DFT results

A C atom (bonded to 3 H and N; C-N 1.50 Å; one of 2 alike) of intact adsorbed SiMe2(NMe2)2 on bare monoclinic HfO2(001) (coverage 0.95 per nm²) was studied in HSE06 ΔSCF on r2SCAN+rVV10 geometries (remark: not checked against measurements; the surface is metastable, as it has a lower form; a bond of the surface opens), where its core-level C 1s binding-energy shift (relative to C bonded to 3 H and N in gaseous SiMe2(NMe2)2) equals 0.26 eV.
A C atom (bonded to 3 H and C, and to Ru of the surface) of intact adsorbed Mo(NtBu)2(NMe2)2 on Ru(0001)-p(2×2)-O (θ = 1/4, hcp sites) (coverage 0.57 × 10¹⁴ cm⁻²) was studied in PBEsol ΔSCF on r2SCAN+rVV10 geometries (remark: not checked against measurements), where its core-level C 1s binding-energy shift (relative to C bonded to 3 H and C in gaseous Mo(NtBu)2(NMe2)2, after adding the adsorbate-free surface's work function) equals -0.36 eV.
Within HSE06 ΔSCF on r2SCAN+rVV10 geometries, a C atom (in a molecule with no bond to the surface; bonded to N and 3 C; one of 2 alike) of intact adsorbed W(NtBu)2(NMe2)2 on β-Si3N4(0001) with 6.0 NH2 and 6.0 NH per nm² (coverage 0.67 per nm²) (remark: not checked against measurements) is found to have a core-level C 1s binding-energy shift (relative to C bonded to N and 3 C in gaseous W(NtBu)2(NMe2)2) of -0.78 eV.
Within PBEsol ΔSCF on r2SCAN+rVV10 geometries, a C atom (in a molecule with no bond to the surface; bonded to 3 H and N; one of 4 alike) of intact adsorbed Hf(NEtMe)4 on am-SiO2 with a surface concentration of 4.1 Si-CH3 moieties per nm² (coverage 0.69 × 10¹⁴ cm⁻²) (remark: not checked against measurements; one small patch, and a learned potential made the glass) is found to have a core-level C 1s binding-energy shift (relative to C bonded to 3 H and N in gaseous Hf(NEtMe)4, a mean over 4 such atoms) of -0.73 eV.
A C atom (in C6H15O3Ti; bonded to 3 H and C; one of 3 alike) of the adsorbed product of the step O-H* + Ti(OEt)4 → O-Ti(OEt)3* + EtOH on hydroxylated (001) surface of anatase TiO2 with 4.7 terminal OH groups per nm² (coverage 0.78 × 10¹⁴ cm⁻²) was studied in PBEsol ΔSCF on r2SCAN+rVV10 geometries (remark: not checked against measurements; the real surface's full reconstruction is left out; the product may have lower forms), where its core-level C 1s binding-energy shift (relative to C bonded to 3 H and C in gaseous Ti(OEt)4) equals -0.18 eV.
A C atom (bonded to 2 H, N and C; one of 4 alike) of intact adsorbed SiH2(NEt2)2 on amorphous Al2O3 surface at a coverage of 7.2 OH per nm² (coverage 0.45 × 10¹⁴ cm⁻²) was studied in HSE06 ΔSCF on r2SCAN+rVV10 geometries (remark: not checked against measurements; one small patch, and a learned potential made the glass; the surface is metastable, as it has a lower form), where its core-level C 1s binding-energy shift (relative to C bonded to 2 H, N and C in gaseous SiH2(NEt2)2) equals -0.09 eV.
A C atom (bonded to H, 2 C and Co; C-C 1.40 to 1.44 Å, C-Co 2.15 Å; one of 4 alike) of intact adsorbed CoCp2 on Ir(111) (clean surface) (coverage 0.98 × 10¹⁴ cm⁻²) was studied in r2SCAN ΔSCF on r2SCAN+rVV10 geometries (remark: not checked against measurements; partly dissociated, with a bond stretched by over 18%; may be in another magnetic state), where its core-level C 1s binding-energy shift (relative to C bonded to 4 H in gaseous CH4, after adding the adsorbate-free surface's work function) equals -1.12 eV, its initial-state part of the C 1s shift (relative to C bonded to 4 H in gaseous CH4, after adding the adsorbate-free surface's work function) equals 2.93 eV and its final-state (screening) part of the C 1s shift (relative to C bonded to 4 H in gaseous CH4, after adding the adsorbate-free surface's work function) equals -4.05 eV.
Within r2SCAN ΔSCF on r2SCAN+rVV10 geometries, a C atom (bonded to 2 H, O and C; one of 4 alike) of intact adsorbed Si(OEt)4 on clean m-ZrO2(-111) (coverage 0.75 × 10¹⁴ cm⁻²) (remark: not checked against measurements) is found to have a core-level C 1s binding-energy shift (relative to C bonded to 2 H, O and C in gaseous Si(OEt)4) of -0.33 eV, an initial-state part of the C 1s shift (relative to C bonded to 2 H, O and C in gaseous Si(OEt)4) of 0.91 eV and a final-state (screening) part of the C 1s shift (relative to C bonded to 2 H, O and C in gaseous Si(OEt)4) of -1.24 eV.
A C atom (bonded to 2 O, and to Al of the surface) of intact adsorbed CO2 on Al(111) (clean surface) (coverage 0.91 × 10¹⁴ cm⁻²) was studied in r2SCAN ΔSCF on r2SCAN+rVV10 geometries (remark: not checked against measurements; at best metastable, as a reacted form is lower), where its core-level C 1s binding-energy shift (relative to C bonded to 2 O in gaseous CO2, after adding the adsorbate-free surface's work function) equals -7.63 eV, its initial-state part of the C 1s shift (relative to C bonded to 2 O in gaseous CO2, after adding the adsorbate-free surface's work function) equals -1.43 eV and its final-state (screening) part of the C 1s shift (relative to C bonded to 2 O in gaseous CO2, after adding the adsorbate-free surface's work function) equals -6.20 eV.
A C atom (bonded to 3 H and N; one of 2 alike) of intact adsorbed SiMe3(NMe2) on fluorinated wurtzite ZnO(10-10) (F coverage 11.9 nm⁻²) (coverage 0.75 × 10¹⁴ cm⁻²) was studied in HSE06 ΔSCF on r2SCAN+rVV10 geometries (remark: not checked against measurements; the surface is metastable, as it has a lower form; a bond of the surface opens), where its core-level C 1s binding-energy shift (relative to C bonded to 3 H and N in gaseous SiMe3(NMe2)) equals 1.19 eV.